Simulation summary

Within RPBE-D3//r2SCAN+rVV10, CF3 adsorbed on Si(100)-(2×1), with one Cl on each dimer atom (coverage 0.85 per nm², intact) (remark: not checked against measurements; a bond of the surface opens) is found to have a ΔE_ads (negative means binding) of -0.08 eV.

SiCl4 adsorbed on hydroxylated monoclinic HfO2(-111), with 2.3 terminal OH, 2.3 bridging OH and 2.3 H2O per nm² (coverage 0.76 per nm², intact) was studied in RPA+rSE@PBEsol//r2SCAN+rVV10 (remark: not checked against measurements; at best metastable, as a reacted form is lower in r2SCAN+rVV10; a bond of the surface opens), where its ΔE_ads (negative means binding) equals -1.37 eV.

Within r2SCAN+rVV10//rev-vdW-DF2, HBr adsorbed on the Mo(110) surface precovered with 6.2 × 10^14 I atoms/cm² (1.12 nm² cell) (remark: the same calculation in rev-vdW-DF2 missed its lab check on clean surfaces) is found to have a binding energy to the surface (negative if bound) of -0.27 eV and a change in adsorption energy relative to the clean surface (positive = weaker binding) of 0.31 eV.

Within ωB97M-V//r2SCAN+rVV10, NH on an isolated monolayer of MoS2 (coverage 0.72 per nm², intact) (remark: not checked against measurements) is found to have a ΔE_ads (negative means binding) of -1.56 eV.

Within r2SCAN+rVV10, Mo(C6H6)2 on an a-SiO2 slab with a surface density of 4.1 F per nm² (coverage 0.69 per nm², intact) (remark: not checked against measurements; one small patch, and a learned potential made the glass; the surface is metastable, as it has a lower form) is found to have a ΔE_ads (negative means binding) of -0.64 eV.

Within RPBE-D3//r2SCAN+rVV10, AlMe2Cl adsorbed on hydroxylated monoclinic ZrO2(-111), with 4.5 bridging OH per nm² (coverage 0.75 per nm², intact) (remark: not checked against measurements; partly dissociated, with a bond stretched by over 18%; counts from the monomer, though the vapour can be largely dimers; a bond of the surface opens) is found to have a ΔE_ads (negative means binding) of -2.27 eV.

SiH3Br adsorbed on Si-terminated ZrSi2(021) (axes c < a < b) was studied in RPBE//rev-vdW-DF2 (remark: the same calculation in rev-vdW-DF2 missed its lab check), where its binding energy to the surface (negative if bound) equals 0.06 eV and its reaction energy to form it from the gases SiH4, HBr and H2 equals -0.62 eV.

Within rev-vdW-DF2, BuPO3H2 adsorbed on Ru(0001), with a full layer of H in fcc hollows (coverage 0.63 per nm², intact) (remark: not checked against measurements) is found to have a ΔE_ads (negative means binding) of -0.67 eV.

Within rev-vdW-DF2, SiMe3(NMe2) adsorbed on bare TiN(111), ending in Ti (coverage 1.08 per nm², intact) (remark: the same calculation in r2SCAN+rVV10 missed its lab check; at best metastable, as a reacted form is lower in r2SCAN+rVV10) is found to have a ΔE_ads (negative means binding) of -1.01 eV.

AlCl3* on diamond(100)-2×1 with singly H-terminated dimer atoms (coverage 0.99 per nm², intact) was studied in RPBE-D3//r2SCAN+rVV10 (remark: not checked against measurements; counts from the monomer, though the vapour can be largely dimers), where its ΔE_ads (negative means binding) equals -0.43 eV.

HfCl4 on unpassivated amorphous Al2O3 (coverage 0.90 per nm², intact) was studied in HSE06-D3//r2SCAN+rVV10 (remark: not checked against measurements; one small patch, and a learned potential made the glass; at best metastable, as a reacted form is lower in r2SCAN+rVV10), where its ΔE_ads (negative means binding) equals -3.25 eV.

HCHO on tetragonal MoSi2(112) with Si termination was studied in rev-vdW-DF2 (remark: this method missed its lab check), where its binding energy to the surface (negative if bound) equals -1.79 eV and its reaction energy to form it from the gases CH4, H2O and H2 equals 0.54 eV.